At the LAK level, Li4Tl2CTe [R-3m] (remark: doubtful: it includes the strain energy of another functional's geometry) shows a formation energy from the elements of 0.21 eV/atom.
According to PBEsol, ordered KCl0.6Br0.4 [R-3m, No. 166] has a formation energy from the elements of -1.93 eV/atom.
According to PBE+U, Ba2VCrO5 [Cc] has a formation energy from the elements of -2.65 eV/atom.
According to revPBE+D3(BJ), As2 Pb1 Sn1 [R3m, No. 160] has a formation energy from the elements of 0.14 eV/atom.
At the r2SCAN+rVV10 level, Ge4 Pb1 Sn1 [C2, No. 5] (remark: doubtful: it includes the strain energy of another functional's geometry) shows a formation energy from the elements of 0.25 eV/atom.
According to MACE-MPA-0 (machine-learned potential), C1 N2 Nb2 W1 [P-6m2, No. 187] has a formation energy from the elements of -0.53 eV/atom.
At the PET-MAD-S 1.6 (machine-learned potential) level, ordered Si0.5Sn0.5 [R3m, No. 160] shows a formation energy from the elements of 0.17 eV/atom.
According to rev-vdW-DF2, Pb7SiC8 [P3m1] has a formation energy from the elements of 1.39 eV/atom.
At the r2SCAN level, Ba1 O6 Pb1 Zr2 [Cm, No. 8] (remark: doubtful: it includes the strain energy of another functional's geometry) shows a formation energy from the elements of -3.18 eV/atom.
At the r2SCAN level, Ge3 Pt2 [P-3m1, No. 164] (remark: doubtful: it includes the strain energy of another functional's geometry) shows a formation energy from the elements of -0.18 eV/atom.
According to rev-vdW-DF2, ordered Mg0.5Hg0.5S [R3m, No. 160] has a formation energy from the elements of -0.73 eV/atom.
According to PBEsol, ordered Zr0.5Ti0.5VO4 [Cm, No. 8] has a formation energy from the elements of -2.81 eV/atom.
According to PET-OMat-S (machine-learned potential), ordered Mo0.5W0.5CrN [P4mm, No. 99] has a formation energy from the elements of -0.24 eV/atom.
At the r2SCAN level, K2Ca2AsSb [P4mm] (remark: doubtful: it includes the strain energy of another functional's geometry) shows a formation energy from the elements of -1.00 eV/atom.
At the PW91 level, As1 I1 Mg2 [P3m1, No. 156] shows a formation energy from the elements of -0.86 eV/atom.
According to optB86b-vdW, Ni2 Re1 Si1 [Fm-3m, No. 225] has a formation energy from the elements of 0.11 eV/atom.